## polar orthorhombic (Pca21) HfO2 with Y on 3.12% of the cation sites, Gd on 3.12% of the cation sites and compensating vacancies on 1.56% of the O sites, stress-free, one quasi-random Hf30YGdO63 cell, uniform polarization reversal through the tetragonal structure
LDA results
remark: not checked against measurements; the tetragonal structure is distorted
energy barrier to polarisation reversal, ΔEb: 62.1 meV per formula unit
ΔE between final and initial polarization states, E_final − E_initial, with dopants kept on their original sites: 19.2 meV per formula unit
c-axis spontaneous polarization, half the polarization change on switching: 51.6 μC cm⁻²

## V/N co-substituted polar orthorhombic HfO2, V at 3.12% of the cation sublattice and N at 1.56% of the anion sublattice, stress-free, one quasi-random Hf31VO63N cell, uniform polarization reversal with oxygen crossing the cation planes, through Pbcm
PBEsol results
remark: not checked against measurements
energy barrier to polarisation reversal, ΔEb: 161.6 meV per formula unit
ΔE between final and initial polarization states, E_final − E_initial, with dopants kept on their original sites: 0.1 meV per formula unit
c-axis spontaneous polarization, half the polarization change on switching: 69.4 μC cm⁻²

## Al/Nb co-substituted Pca2₁ HfO2 (Al on 12.5% of cation sites, Nb on 12.5% of cation sites), stress-free, one quasi-random Hf24Al4Nb4O64 cell, uniform polarization reversal with oxygen crossing the cation planes, through Pbcm
r2SCAN+rVV10 results
remark: not checked against measurements
energy barrier to polarisation reversal, ΔEb: 156.7 meV per formula unit
ΔE between final and initial polarization states, E_final − E_initial, with dopants kept on their original sites: 4.8 meV per formula unit
c-axis spontaneous polarization, half the polarization change on switching: 83.7 μC cm⁻²

## wurtzite GaN with Sc on 33.3% of the cation sites, (0001) film at +3% biaxial strain, one quasi-random Ga32Sc16N48 cell, lowest unconstrained path found for polarization reversal in 48 formula units
r2SCAN+rVV10 results
remark: not checked against measurements
energy barrier to polarisation reversal, ΔEb: 63.3 meV per formula unit

## boron-doped wurtzite AlN, 25% of cation sites, column-ordered along the c direction, stress-free, Al36B12N48 cell, lowest unconstrained path found for polarization reversal in 48 formula units
LDA results
remark: not checked against measurements
energy barrier to polarisation reversal, ΔEb: 94.4 meV per formula unit

## orthorhombic Pca2_1 Hf0.5Zr0.5O2:Ca (3.12% of cation sites) with compensating vacancies on 1.56% and additional uncompensated vacancies on 1.56% of the O sites, stress-free, one quasi-random Zr16Hf15CaO62 cell, lowest unconstrained path found for polarization reversal in 32 formula units
HSE06 on r2SCAN+rVV10 geometries results
remark: not checked against measurements; the saddle is unconfirmed; a path that begins at a vacancy wasn't tried
energy barrier to polarisation reversal, ΔEb: 40.2 meV per formula unit

## Sc/Ta co-substituted Pca2₁ HfO2 (Sc on 6.25% of cation sites, Ta on 6.25% of cation sites), stress-free, one quasi-random Hf28Sc2Ta2O64 cell, uniform polarization reversal through the tetragonal structure
r2SCAN results
remark: not checked against measurements
energy barrier to polarisation reversal, ΔEb: 83.7 meV per formula unit
ΔE between final and initial polarization states, E_final − E_initial, with dopants kept on their original sites: -1.0 meV per formula unit
c-axis spontaneous polarization, half the polarization change on switching: 52.4 μC cm⁻²

## wurtzite GaN with Sc on 16.7% of the cation sites, (0001) film at -3% biaxial strain, one quasi-random Ga40Sc8N48 cell, uniform polarization reversal through the layered hexagonal structure
r2SCAN+rVV10 results
remark: not checked against measurements
energy barrier to polarisation reversal, ΔEb: 605.1 meV per formula unit
ΔE between final and initial polarization states, E_final − E_initial, with dopants kept on their original sites: 0.7 meV per formula unit

## Cd-substituted polar orthorhombic ZrO2 with Cd on 6.25% of cation sites and 3.12% of the O sites vacant to compensate it, stress-free, one quasi-random Zr30Cd2O62 cell, uniform polarization reversal with oxygen crossing the cation planes, through Pbcm
r2SCAN+rVV10 results
remark: not checked against measurements
energy barrier to polarisation reversal, ΔEb: 126.9 meV per formula unit
ΔE between final and initial polarization states, E_final − E_initial, with dopants kept on their original sites: 0.2 meV per formula unit
c-axis spontaneous polarization, half the polarization change on switching: 62.4 μC cm⁻²

## Ni-substituted polar orthorhombic ZrO2 with Ni on 6.25% of cation sites and 3.12% of the O sites vacant to compensate it, stress-free, one quasi-random Zr30Ni2O62 cell, uniform polarization reversal through the tetragonal structure
r2SCAN+rVV10 results
remark: not checked against measurements
energy barrier to polarisation reversal, ΔEb: 19.5 meV per formula unit
ΔE between final and initial polarization states, E_final − E_initial, with dopants kept on their original sites: 2.6 meV per formula unit
c-axis spontaneous polarization, half the polarization change on switching: 44.2 μC cm⁻²

## polar orthorhombic (Pca21) Hf0.5Zr0.5O2 with Gd on 6.25% of the cation sites and compensating vacancies on 1.56% of the O sites, stress-free, one quasi-random Hf15Zr15Gd2O63 cell, lowest unconstrained path found for polarization reversal in 32 formula units
r2SCAN+rVV10 results
remark: not checked against measurements
energy barrier to polarisation reversal, ΔEb: 42.0 meV per formula unit

## Mg-substituted polar orthorhombic ZrO2 with Mg on 3.12% of cation sites and 1.56% of the O sites vacant to compensate it, (111) film at -1% biaxial strain, one quasi-random Zr31MgO63 cell, uniform polarization reversal through the tetragonal structure
LDA results
remark: not checked against measurements
energy barrier to polarisation reversal, ΔEb: 26.3 meV per formula unit
ΔE between final and initial polarization states, E_final − E_initial, with dopants kept on their original sites: 8.5 meV per formula unit
c-axis spontaneous polarization, half the polarization change on switching: 53.2 μC cm⁻²

## polar orthorhombic (Pca21) HfO2, (001) film at -1% biaxial strain, uniform polarization reversal through the tetragonal structure
LDA results
remark: not checked against measurements
energy barrier to polarisation reversal, ΔEb: 81.5 meV per formula unit
c-axis spontaneous polarization, half the polarization change on switching: 59.6 μC cm⁻²

## Sc-substituted polar orthorhombic Hf0.5Zr0.5O2 with Sc on 6.25% of cation sites and 1.56% of the O sites vacant to compensate it, (001) film at +3% biaxial strain, one quasi-random Hf15Zr15Sc2O63 cell, uniform polarization reversal with oxygen crossing the cation planes, through Pbcm
PBEsol results
remark: not checked against measurements
energy barrier to polarisation reversal, ΔEb: 156.6 meV per formula unit
ΔE between final and initial polarization states, E_final − E_initial, with dopants kept on their original sites: 2.9 meV per formula unit
c-axis spontaneous polarization, half the polarization change on switching: 71.3 μC cm⁻²

## Ti-doped polar orthorhombic HfO2 (Pca2₁) with Ti on 12.5% of cation sites, stress-free, one quasi-random Hf28Ti4O64 cell, lowest unconstrained path found for polarization reversal in 32 formula units
r2SCAN+rVV10 results
remark: not checked against measurements; the saddle is unconfirmed
energy barrier to polarisation reversal, ΔEb: 43.3 meV per formula unit

## polar orthorhombic (Pca21) HfO2 with Al on 6.25% of the cation sites and compensating vacancies on 1.56% of the O sites, (111) film at -1% biaxial strain, one quasi-random Hf30Al2O63 cell, uniform polarization reversal with the polar and spacer layers swapping roles
r2SCAN results
remark: not checked against measurements; another path to the same state is lower
energy barrier to polarisation reversal, ΔEb: 40.0 meV per formula unit